Calculated properties

Crystal	System	Method	Result
gaseous GeMe2Cl	name: chlorodimethylgermanium	ωB97M-V//ωB97X-D3(BJ)	Ge 4p share of the extra electron's orbital in the relaxed anion 46 %; Ge 4s share of the extra electron's orbital in the relaxed anion 22 %; C 2p share of the extra electron's orbital in the relaxed anion 14 %; Cl 3p share of the extra electron's orbital in the relaxed anion 8 %; H 1s share of the extra electron's orbital in the relaxed anion 6 %; root-mean-square radius of the extra electron's orbital in the relaxed anion 2.0 Å
gaseous Ge(SiH3)2	name: bis(silyl)germanium	ωB97M-V//ωB97X-D3(BJ)	Ge 4p share of the extra electron's orbital in the relaxed anion 86 %; H 1s share of the extra electron's orbital in the relaxed anion 9 %; root-mean-square radius of the extra electron's orbital in the relaxed anion 2.0 Å
gaseous GeHBr2	name: dibromogermyl radical	ωB97M-V//ωB97X-D3(BJ)	Ge 4p share of the extra electron's orbital in the relaxed anion 35 %; Br 4p share of the extra electron's orbital in the relaxed anion 32 %; Ge 4s share of the extra electron's orbital in the relaxed anion 20 %; H 1s share of the extra electron's orbital in the relaxed anion 11 %; root-mean-square radius of the extra electron's orbital in the relaxed anion 2.1 Å
gaseous GeMe2(iPr)	name: isopropyldimethylgermanium	ωB97M-V//ωB97X-D3(BJ)	Ge 4p share of the extra electron's orbital in the relaxed anion 56 %; Ge 4s share of the extra electron's orbital in the relaxed anion 18 %; C 2p share of the extra electron's orbital in the relaxed anion 12 %; H 1s share of the extra electron's orbital in the relaxed anion 8 %; root-mean-square radius of the extra electron's orbital in the relaxed anion 2.0 Å
gaseous GeCl(NH2)3	name: triaminochlorogermane	ωB97M-V//ωB97X-D3(BJ)	Ge 4p share of the extra electron's orbital in the relaxed anion 28 %; Ge 4s share of the extra electron's orbital in the relaxed anion 23 %; N 2p share of the extra electron's orbital in the relaxed anion 21 %; Cl 3p share of the extra electron's orbital in the relaxed anion 17 %; H 1s share of the extra electron's orbital in the relaxed anion 4 %; share of the extra electron's orbital in the relaxed anion that lies outside the free atoms' occupied shells 5 %
gaseous GeCl2(PMe3)	name: dichloro(trimethylphosphine)germanium	ωB97M-V//ωB97X-D3(BJ)	Ge 4p share of the extra electron's orbital in the relaxed anion 81 %; Cl 3p share of the extra electron's orbital in the relaxed anion 9 %; root-mean-square radius of the extra electron's orbital in the relaxed anion 2.0 Å
gaseous GeHFCl	name: chlorofluorogermyl radical	ωB97M-V//ωB97X-D3(BJ)	Ge 4p share of the extra electron's orbital in the relaxed anion 40 %; Ge 4s share of the extra electron's orbital in the relaxed anion 22 %; H 1s share of the extra electron's orbital in the relaxed anion 15 %; Cl 3p share of the extra electron's orbital in the relaxed anion 14 %; F 2p share of the extra electron's orbital in the relaxed anion 7 %; root-mean-square radius of the extra electron's orbital in the relaxed anion 1.9 Å
gaseous GeCl(OH)	name: chloro(hydroxo)germanium	ωB97M-V//ωB97X-D3(BJ)	Ge 4p share of the extra electron's orbital in the relaxed anion 85 %; O 2p share of the extra electron's orbital in the relaxed anion 8 %; Cl 3p share of the extra electron's orbital in the relaxed anion 4 %; root-mean-square radius of the extra electron's orbital in the relaxed anion 2.0 Å